| Crystal | Space group | Case | Method | Remark | Result | measured |
|---|---|---|---|---|---|---|
| In4SnO8 (20-1) | C2/m | - | r²SCAN | - | E_surf 0.83 J/m2 | - |
| LiCd4TeSe3 | R3m | no spin | r²SCAN+rVV10 | - | crystal density 5.40 g/cc; E_coh 2.55 eV atom⁻¹; electronic density of states at the Fermi level N(E_F) 0.255 per eV per atom | - |
| CoGaAl | Pmmm | - | r²SCAN | - | r.m.s. velocity on the Fermi surface 6.41 10⁵ m/s; a-axis plasma frequency 4.81 eV; b-axis plasma frequency 6.29 eV; unscreened plasma frequency along c 6.40 eV | - |
| SrMg2Ga2N4 | P4/m | - | r²SCAN | - | crystal density 4.78 g/cc; ΔE vs. competing phases -31 meV/atom; E_coh 4.17 eV atom⁻¹ | SrMg2Ga2N4 (tetragonal, I4/m): density = 4.77 g/cm³ (173 K, calculated from X-ray cell) |
| Mg15BeTe8S8 (011) | C2 | - | r²SCAN | - | E_surf 0.47 J/m2 | - |
| K2MgS2 | Ibam | - | r²SCAN | - | crystal density 2.00 g/cc; ΔE vs. competing phases -35 meV/atom; E_coh 3.38 eV atom⁻¹ | - |
| CdSiP2 | I-42d | - | r²SCAN+rVV10 | - | crystal density 3.99 g/cc; ΔE vs. competing phases -121 meV/atom; E_coh 3.59 eV atom⁻¹ | density = 4 g/cm³ (chalcopyrite) |
| PbCu2O2 (021) | C2/c | - | r²SCAN | - | E_surf 0.63 J/m2 | - |
| Mg3V2O8 | Cmce | Cr_V center | the study of a defect (r²SCAN, against HSE06's band edges) | - | E_form (mid-gap Fermi level, growth conditions favoring the defect) 0.33 eV | - |
| Mn5Si3-type Zr5Si3 (11-22) | P63/mcm | - | r²SCAN+rVV10 | - | vacuum work function 3.72 eV | - |
| Ni2Al | P-3m1 | - | r²SCAN | - | crystal density 7.12 g/cc; ΔE vs. competing phases 30 meV/atom; E_coh 4.78 eV atom⁻¹; electronic density of states at the Fermi level N(E_F) 0.50 per eV per atom | - |
| π-Mg3FeAl9Si5 | - | - | r²SCAN | - | modulus of rigidity (G) 55 GPa; modulus of elasticity in tension 137 GPa | - |
| Mg2PdCu3 | R-3m | (10-11) surface | r²SCAN | - | E_surf 1.41 J/m2 | - |
| TlPO3 | P-421c | - | a fit to the RPA's screening (on r²SCAN's bands) | - | range-separation parameter of the model dielectric function 1.28 Å⁻¹ | - |
| BiSc3S6 | Pnma | - | r²SCAN+rVV10, without spin-orbit coupling, at 300 K | - | electron DOS mass 3.05 mₑ; DOS effective mass m_d* for holes 1.24 mₑ | - |
| Ag16Sn7TaTe8S16 (1-10) | P1 | - | r²SCAN+rVV10 | perhaps lowered by a distortion | E_surf 0.43 J/m2 | - |
| sulvanite Cu3NbSe4 | P-43m | - | r²SCAN | - | crystal density 5.49 g/cc; ΔE vs. competing phases -95 meV/atom; E_coh 4.14 eV atom⁻¹ | - |
| Zn2AlO2N | Cmc21 | - | r²SCAN | - | crystal density 5.00 g/cc; ΔE vs. competing phases 10 meV/atom; E_coh 4.53 eV atom⁻¹ | - |
| MgO | F-43m | - | HSE | - | computed band gap 5.27 eV | MgO (rock-salt, Fm-3m): band gap = 7.8 eV (approximate) |
| SrLaNi8B2 (11-22) | P6/mmm | non-spin-polarized | GGA-PBEsol | - | vacuum work function 3.62 eV | - |
| K2ZnGe2O6 | C2221 | start: r²SCAN | G0W0@r²SCAN | - | minimum direct G0W0 band gap (r2SCAN starting point) 6.00 eV; energy of the minimum direct gap above E_g in r²SCAN-based G₀W₀ 0.00 eV | - |
| TiNb2Mo | Immm | Cu as a dilute alloying solute | r²SCAN | - | dissolution energy of copper 0.04 eV; heat of solution of copper at its solubility limit 0.39 eV; Cu-induced volume change per dopant atom -3.7 Å3; ΔH_sol(saturation) − ΔH_sol(elemental reference) 0.35 eV | - |
| Ba3RhZn3 | Cmcm | - | r²SCAN | - | incompressibility 22 GPa | - |
| HfZrAs | Pnma | - | r²SCAN | - | incompressibility 133 GPa | - |
| PbFCl-type SrBrF | - | - | HSE06+D3 | - | computed smallest direct gap 6.37 eV; computed band gap including spin-orbit coupling 6.18 eV; crystal density 4.90 g/cc; ΔE vs. competing phases -66 meV/atom | - |
| AgInSe2 | R-3m | - | r²SCAN+rVV10 | with most of the surface rearranged | elongation ratio of the Wulff shape 1; flatness of the equilibrium crystal habit 1.11; fraction of the Wulff shape covered by the predominant {hkl} family 47 %; weighted surface energy of the Wulff shape 0.444 J/m2; formation energy of a 5 nm nanoparticle -0.396 eV atom⁻¹ | - |
| AgCuCdSiSe4 | I-4 | - | r²SCAN+rVV10 | - | incompressibility 64 GPa | - |
| Cu4ZrTe4 | P-43m | - | r²SCAN+rVV10 | - | ΔH_f -0.34 eV atom⁻¹ | - |
| pucherite (BiVO4) | - | - | HSE | - | computed smallest direct gap 3.66 eV | - |
| Ca3PtAl8O16 | Cm | - | r²SCAN | - | crystal density 4.49 g/cc; ΔE vs. competing phases 91 meV/atom; E_coh 6.11 eV atom⁻¹ | - |
| Ca2GaGeN | P21/m | - | r²SCAN+rVV10 | - | modulus of rigidity (G) 44 GPa; modulus of elasticity in tension 108 GPa | - |
| KSmTe2 | R-3m | - | HSE | - | mean atomic volume 37.0 Å³/atom | - |